r2SCAN gives the (111) tetragonal AlAuNi2 surface [P4/mmm] (remark: on (111), with the saddle 0.02 eV below the gas) a kinetic barrier to dissociative adsorption of H2O gas with the r2SCAN meta-GGA of 0.00 eV.
r2SCAN+U gives the (100) tetragonal Ni2O8SrV2 surface [I4_1cd] (remark: may be polar) a surface energy per unit area of 1.18 J/m^2.
r2SCAN+U gives triclinic Fe6LaMo6O36Sr11 [P1] a compression modulus of 166 GPa.
r2SCAN predicts that tetragonal AsCuSiZr [P4/nmm] has a shear modulus of 83 GPa and an E-modulus of 206 GPa.
r2SCANh predicts that CuAlSeS [I212121] has a calculated Eg of 2.57 eV.
r2SCAN gives triclinic Na2O10UW2 [P-1] a compression modulus of 60 GPa.
r2SCAN gives a neutral vacancy on the S sublattice (V_S) in orthorhombic BiNi2S [Pmma] a net magnetic moment of the vacancy supercell relative to the pristine supercell of 0.00 Bohr magnetons.
r2SCAN gives TiNb2Si6 [C222] a crystal density of 5.16 g/cm³, an energy above the convex hull of competing phases of 0 meV atom⁻¹, a cohesion energy of 5.60 eV atom⁻¹ and a DOS at the Fermi level of 0.23 per eV per atom.
r2SCAN predicts that tetragonal AuNTh [P4/nmm] has a magnetic moment per atom of 0.00 Bohr magnetons per atom.
r2SCANh predicts that NaSr3Zr4(AsO4)8 [P1] has a crystal density of 4.07 g/cm³ and an energy above the convex hull of competing phases of 51 meV atom⁻¹.
HSE06+D3 predicts that Cd3ZnTe4 [I-42m] has a magnetic moment per atom of 0.00 Bohr magnetons per atom.
r2SCAN predicts that tetragonal In4MgRh [I4/mcm] has a compression modulus of 71 GPa.
the study of a defect (r2SCAN, against HSE06's band edges) gives interstitial Na (Na_i) in alpha-magnesium sesquicarbide an E_f(defect) at EF = (EV + EC)/2 for the most favorable chemical potentials of 1.27 eV and a formation energy of the interstitial with the Fermi level at midgap, referenced to the pure element of 1.18 eV.
r2SCAN gives Ba24Zr5ReO36 [P-3] a shear modulus of 39 GPa and an E-modulus of 101 GPa.
r2SCAN gives the (100) monoclinic B2La3N5 surface [P2_1/c] a surface energy per unit area of 1.24 J/m^2.
r2SCAN gives CsErW2O8 [C2/c] a crystal density of 8.12 g/cm³ and an energy above the convex hull of competing phases of 5 meV atom⁻¹.
r2SCAN gives the (110) sodalite-type Al6Ca4O12Te surface (remark: may be polar) a surface energy per unit area of 1.40 J/m^2.
r2SCAN gives the (10-10) surface of InTi3N2 [P63/mmc] a r²SCAN adsorption energy E_ads of molecularly adsorbed H2 of -0.24 eV.
r2SCAN predicts that monoclinic GaHf2Si [P2_1/m] has a compression modulus of 145 GPa.
r2SCAN+rVV10 gives Ba2Zr3S8 [C2/m] a cell volume per atom of 25.9 Å^3/atom.
As measured, CsNdZnTe3 (Cmcm) has a density of 5.45 g/cm³ (orthorhombic, 153 K, calculated from X-ray cell). HSE06 gives CsNdZnTe3 [Cmcm] a crystal density of 5.16 g/cm³ and an energy above the convex hull of competing phases of -9 meV atom⁻¹.
r2SCAN+rVV10 predicts that Sn2Sb2Te5 [P-3m1] has a compression modulus of 36 GPa.
r2SCAN+U+rVV10 gives CuFeO3 [P-1] a crystal density of 5.36 g/cm³ and an energy above the convex hull of competing phases of 117 meV atom⁻¹.
a search for surface states (r2SCAN) gives ilmenite-type magnesium metastannate [R-3] a calculated energy depth to which empty surface states extend into the bandgap of 0.00 eV, a calculated intrusion of filled surface bands into the bulk gap of 0.01 eV and a calculated part of the energy gap Eg taken up by surface states of 0.01 eV.